Relaxed structures from a DFT study of an ordered monolayer of the amine C4H11N (R-NH2 → RNH2*, R = butyl) on bare Pt(111)

They can include metastable forms, forms that only their symmetry keeps from distorting, and reference structures, such as a clean host or a free molecule. Many lattices were held, and may come from another functional. Learned potentials proposed many of the starting structures, and made any amorphous part.

A slab (4 C, 11 H, 1 N and 12 Pt atoms), relaxed in rev-vdW-DF2 with the first 6 atoms held:
28
Lattice="-4.1634 2.4037 0 0 -4.8075 0 0 0 36" pbc="T T F"
Pt 0 -3.205 1
Pt -1.388 -0.801 1
Pt -2.776 1.603 1
Pt -2.776 -1.603 3.266
Pt 0 -1.603 3.266
Pt -1.388 0.801 3.266
Pt -0.024 -4.788 5.544
Pt -2.804 0.01 5.543
Pt -1.399 -2.399 5.572
Pt -0.108 -3.151 7.905
Pt -1.473 -0.752 7.853
Pt -2.866 1.639 7.853
N -4.016 -0.913 10.049
H -3.057 -0.549 10.147
H -3.982 -1.938 10.154
H -1.814 -3.061 10.683
H -0.817 -1.603 10.726
C -0.815 -2.684 10.966
H -2.513 -0.389 12.313
C -0.506 -2.937 12.442
H -0.524 -4.027 12.64
H -3.323 1.131 12.706
C -3.337 0.044 12.912
H -1.322 -2.503 13.05
C -3.073 -0.21 14.395
H -3.085 -1.291 14.62
H -2.095 0.187 14.711
H -3.846 0.264 15.022

A slab (4 C, 11 H, 1 N and 12 Pt atoms), relaxed in rev-vdW-DF2 with the first 6 atoms held:
28
Lattice="-4.1634 2.4037 0 0 -4.8075 0 0 0 36" pbc="T T F"
Pt 0 -3.205 1
Pt -1.388 -0.801 1
Pt -2.776 1.603 1
Pt -2.776 -1.603 3.266
Pt 0 -1.603 3.266
Pt -1.388 0.801 3.266
Pt -2.768 0.029 5.549
Pt -4.146 -2.383 5.555
Pt -1.391 -2.383 5.557
Pt -2.75 -3.131 7.907
Pt -4.152 -0.736 7.852
Pt -1.362 -0.738 7.857
H -3.657 0.865 10.149
N -2.821 1.462 10.067
H -1.99 0.889 10.267
H -3.695 -1.504 10.448
H -1.964 -1.584 10.777
C -2.911 -2.14 10.907
C -3.214 -2.421 12.375
H -4.146 1.791 12.449
H -4.157 -0.511 12.7
H -2.414 -3.041 12.824
H -2.441 -0.543 13.106
C -3.375 -1.131 13.177
C -3.728 -1.363 14.645
H -0.516 -4.318 14.743
H -2.948 -1.956 15.152
H -3.835 -0.412 15.19

A slab (4 C, 11 H, 1 N and 12 Pt atoms), relaxed in rev-vdW-DF2 with the first 6 atoms held:
28
Lattice="-4.1634 2.4037 0 0 -4.8075 0 0 0 36" pbc="T T F"
Pt 0 -3.205 1
Pt -1.388 -0.801 1
Pt -2.776 1.603 1
Pt -2.776 -1.603 3.266
Pt 0 -1.603 3.266
Pt -1.388 0.801 3.266
Pt -4.138 -2.407 5.545
Pt -2.757 0.007 5.547
Pt -1.38 -2.411 5.568
Pt -2.696 -3.197 7.905
Pt -4.097 -0.798 7.855
Pt -1.328 -0.789 7.85
N -2.946 1.543 10.054
H -3.885 1.965 10.121
H -3.036 0.535 10.243
H -1.822 -1.581 10.514
H -1.008 -3.118 10.817
C -1.975 -2.594 10.934
C -2.426 -2.536 12.39
H -3.414 -2.036 12.442
H -2.58 1.248 12.783
H -1.274 -0.777 12.869
H -0.455 -2.297 13.238
C -1.436 -1.789 13.283
C -1.898 -1.688 14.735
H -2.847 -1.131 14.813
H -2.066 -2.689 15.168
H -1.156 -1.171 15.364

A slab (8 C, 22 H, 2 N and 28 Pt atoms), relaxed in rev-vdW-DF2 with the first 14 atoms held:
60
Lattice="-9.7146 -2.4037 0 0 -4.8075 0 0 0 36" pbc="T T F"
Pt -6.939 -5.609 1
Pt -4.163 -5.609 1
Pt -8.327 -3.205 1
Pt -5.551 -3.205 1
Pt -2.776 -3.205 1
Pt 0 -3.205 1
Pt -1.388 -0.801 1
Pt -8.327 -6.41 3.266
Pt -6.939 -4.006 3.266
Pt -4.163 -4.006 3.266
Pt -1.388 -4.006 3.266
Pt -5.551 -1.603 3.266
Pt -2.776 -1.603 3.266
Pt 0 -1.603 3.266
Pt -2.777 -4.825 5.525
Pt -4.172 -2.426 5.537
Pt -1.383 -2.422 5.541
Pt -8.336 -4.828 5.556
Pt -5.561 -4.813 5.574
Pt -9.712 -2.406 5.58
Pt -6.936 -2.426 5.554
Pt -4.151 -5.675 7.83
Pt -2.785 -3.272 7.846
Pt -1.419 -0.864 7.843
Pt -6.955 -5.679 7.869
Pt -8.329 -3.275 7.869
Pt -5.561 -3.29 7.909
Pt -0.015 -3.288 7.918
N -5.465 -3.027 10.045
N -0.072 -3.03 10.065
H -4.701 -2.338 10.103
H -8.98 -4.81 10.199
H -0.935 -2.481 10.189
H -6.35 -2.549 10.26
H -4.326 -4.7 10.519
H -8.898 -2.431 10.598
H -0.947 -4.79 10.742
H -6.075 -4.885 10.757
C -5.228 -4.196 10.915
C -0.029 -4.212 10.947
H -3.825 -2.06 12.063
H -8.191 -4.627 12.26
H -2.92 -3.554 12.311
C -9.605 -6.269 12.43
H -7.443 -6.219 12.432
C -5.055 -3.823 12.388
H -5.954 -3.283 12.748
H -0.732 -3.217 12.745
C -3.802 -2.988 12.664
C -8.281 -5.593 12.795
H -9.705 -7.206 13.013
H -5.003 -4.757 12.98
C -3.641 -2.627 14.14
C -8.136 -5.354 14.297
H -2.741 -2.014 14.313
H -7.18 -4.865 14.542
H -4.51 -2.054 14.506
H -8.949 -4.713 14.677
H -3.556 -3.531 14.765
H -8.18 -6.305 14.854

A slab (8 C, 22 H, 2 N and 28 Pt atoms), relaxed in rev-vdW-DF2 with the first 14 atoms held:
60
Lattice="-5.5512 -4.8075 0 1.3878 -7.2112 0 0 0 36" pbc="T T F"
Pt -4.163 -10.416 1
Pt -2.776 -8.012 1
Pt 0 -8.012 1
Pt -4.163 -5.609 1
Pt -1.388 -5.609 1
Pt -2.776 -3.205 1
Pt 0 -3.205 1
Pt -4.163 -8.814 3.266
Pt -1.388 -8.814 3.266
Pt -2.776 -6.41 3.266
Pt 0 -6.41 3.266
Pt -4.163 -4.006 3.266
Pt -1.388 -4.006 3.266
Pt 0 -1.603 3.266
Pt -0.023 -4.803 5.521
Pt -1.401 -2.404 5.525
Pt 0 -0.007 5.538
Pt -2.796 -9.605 5.558
Pt -4.164 -7.207 5.644
Pt -1.416 -7.204 5.554
Pt -2.8 -4.808 5.561
Pt -4.248 -10.407 7.825
Pt -0.057 -8.016 7.805
Pt -2.845 -8.015 7.948
Pt -4.239 -5.589 7.946
Pt -1.428 -5.595 7.878
Pt -2.808 -3.199 7.853
Pt -0.091 -3.223 7.877
H -1.799 -9.019 10.034
N -2.502 -8.258 10.076
N -4.186 -5.293 10.092
H -3.791 -4.339 10.124
H -2.002 -7.411 10.382
H 0.818 -7.026 10.459
H -3.465 -5.924 10.455
H -4.008 -9.597 10.588
H -0.363 -1.561 10.567
H -4.474 -7.922 10.722
C -3.646 -8.615 10.942
C 0.103 -0.6 10.851
C -3.304 -8.625 12.428
C -5.278 -5.307 12.364
H -2.518 -9.379 12.63
H -4.858 -4.321 12.638
H -2.864 -7.649 12.715
H -0.395 -7.162 12.733
H -4.546 -6.06 12.712
H -1.483 -1.689 12.742
H 0.595 -5.074 13.039
C 0.324 -7.932 13.075
H 0.24 -3.352 13.084
C -4.524 -8.902 13.309
C 0.422 -7.909 14.599
C -4.187 -8.868 14.799
H -3.42 -9.62 15.049
H 0.808 -6.944 14.961
H -0.286 -1.485 14.963
H -0.561 -8.073 15.068
H -3.788 -7.882 15.091
H 0.48 -4.262 15.423

A slab (8 C, 22 H, 2 N and 28 Pt atoms), relaxed in rev-vdW-DF2 with the first 14 atoms held:
60
Lattice="-9.7146 -2.4037 0 0 -4.8075 0 0 0 36" pbc="T T F"
Pt -6.939 -5.609 1
Pt -4.163 -5.609 1
Pt -8.327 -3.205 1
Pt -5.551 -3.205 1
Pt -2.776 -3.205 1
Pt 0 -3.205 1
Pt -1.388 -0.801 1
Pt -8.327 -6.41 3.266
Pt -6.939 -4.006 3.266
Pt -4.163 -4.006 3.266
Pt -1.388 -4.006 3.266
Pt -5.551 -1.603 3.266
Pt -2.776 -1.603 3.266
Pt 0 -1.603 3.266
Pt -5.548 -4.81 5.533
Pt -2.773 -4.8 5.533
Pt -4.161 -2.398 5.531
Pt -1.388 -2.401 5.533
Pt -8.325 -4.789 5.578
Pt -9.704 -2.407 5.56
Pt -6.955 -2.41 5.57
Pt -6.912 -5.611 7.836
Pt -5.52 -3.202 7.832
Pt -0.022 -3.208 7.829
Pt -1.416 -0.797 7.843
Pt -4.156 -5.61 7.858
Pt -2.78 -3.206 7.86
Pt -8.326 -3.221 7.977
N -8.503 -3.059 10.094
H -8.975 -6.953 10.155
H -6.596 -4.903 10.151
H -9.2 -3.765 10.44
H -1.244 -3.058 10.352
H -6.573 -2.33 10.428
H -1.839 -1.598 10.697
H -4.631 -3.583 10.883
C -7.274 -3.017 10.928
H -4.355 -1.247 10.854
N -1.151 -2.286 11.032
C -6.612 -4.368 11.128
C -5.176 -4.197 11.625
C -4.437 -5.514 11.815
H -7.2 -4.988 11.83
H -7.54 -2.579 11.91
H -3.416 -5.342 12.194
H -0.398 -4.606 12.226
C -1.473 -2.742 12.394
H -2.477 -3.209 12.462
H -4.952 -1.362 12.537
H -5.178 -3.627 12.573
H -9.137 -5.643 12.797
C -0.415 -3.72 12.891
H -1.493 -1.858 13.056
H -9.09 -3.563 14.159
C -0.622 -4.181 14.333
H -1.59 -4.71 14.417
C -9.203 -2.683 14.816
H -8.241 -2.144 14.813
H -0.699 -3.299 14.994
H -9.378 -3.048 15.84

A slab (4 C, 11 H, 1 N and 16 Pt atoms), relaxed in rev-vdW-DF2 with the first 8 atoms held:
32
Lattice="-5.5512 0 0 0 -4.8075 0 0 0 36" pbc="T T F"
Pt -2.776 -3.205 1
Pt 0 -3.205 1
Pt -4.163 -0.801 1
Pt -1.388 -0.801 1
Pt -4.163 -4.006 3.266
Pt -1.388 -4.006 3.266
Pt -2.776 -1.603 3.266
Pt 0 -1.603 3.266
Pt -4.173 -2.458 5.529
Pt -0.014 -0.053 5.545
Pt -1.399 -2.434 5.598
Pt -2.777 -0.055 5.551
Pt -2.822 -3.344 7.857
Pt -0.003 -3.334 7.85
Pt -1.421 -0.965 7.948
Pt -4.189 -0.933 7.853
N -1.283 -0.609 10.07
H -0.394 -0.086 10.073
H -2.042 -4.743 10.242
H -3.046 -2.752 10.42
H -0.599 -2.48 10.693
C -1.278 -1.696 11.073
C -2.673 -2.243 11.337
H -3.37 -1.399 11.507
H -4.511 -4.242 11.937
H -0.85 -1.303 12.019
H -2.001 -4.014 12.396
C -2.709 -3.178 12.548
C -4.107 -3.728 12.826
H -4.807 -2.916 13.083
H -2.341 -2.638 13.441
H -4.104 -4.446 13.662

A slab (4 C, 11 H, 1 N and 16 Pt atoms), relaxed in rev-vdW-DF2 with the first 8 atoms held:
32
Lattice="2.7756 4.8075 0 -2.7756 4.8075 0 0 0 36" pbc="T T F"
Pt 0 1.603 1
Pt -1.388 4.006 1
Pt 1.388 4.006 1
Pt 0 6.41 1
Pt 0 3.205 3.266
Pt -1.388 5.609 3.266
Pt 1.388 5.609 3.266
Pt 0 8.012 3.266
Pt 0.032 4.814 5.545
Pt -1.351 2.408 5.557
Pt -2.761 4.803 5.568
Pt -1.356 7.221 5.554
Pt -1.302 4.021 7.848
Pt 0.084 1.624 7.872
Pt 1.5 4.028 7.93
Pt 0.083 6.426 7.863
N 1.155 4.026 10.064
H 0.291 4.588 10.07
H 0.893 3.051 10.262
H -0.13 0.599 10.554
H 0.936 7.957 10.551
C 2.144 4.547 11.035
C 0.384 8.302 11.45
H 1.604 4.915 11.929
H -0.147 7.417 11.856
H -0.855 4.88 12.08
H 0.111 2.511 12.28
C -1.435 4.041 12.513
C -0.488 2.982 13.076
H -2.021 4.481 13.342
H -1.054 2.177 13.575
H 0.208 3.408 13.816

A slab (4 C, 11 H, 1 N and 16 Pt atoms), relaxed in rev-vdW-DF2 with the first 8 atoms held:
32
Lattice="2.7756 4.8075 0 -2.7756 4.8075 0 0 0 36" pbc="T T F"
Pt 0 1.603 1
Pt -1.388 4.006 1
Pt 1.388 4.006 1
Pt 0 6.41 1
Pt 0 3.205 3.266
Pt -1.388 5.609 3.266
Pt 1.388 5.609 3.266
Pt 0 8.012 3.266
Pt -1.395 7.181 5.544
Pt -0.009 4.775 5.554
Pt 2.769 4.798 5.566
Pt 1.383 7.18 5.555
Pt 1.375 3.925 7.847
Pt -0.016 1.494 7.929
Pt -1.396 3.924 7.867
Pt -0.013 6.328 7.866
N 0.122 1.812 10.064
H 0.062 2.841 10.06
H -1.68 6.366 10.278
H 0.951 6.023 10.537
H -0.387 8.781 10.557
C 1.942 6.028 11.027
C 2.343 4.625 11.454
H -0.891 1.876 11.919
H -2.184 4.651 11.881
H 0.37 3.962 12.044
H -0.804 6.776 12.298
C 1.375 4.065 12.499
C -0.948 7.535 13.085
H 1.255 4.797 13.32
H 0.016 7.646 13.609
H 1.098 2.331 13.808
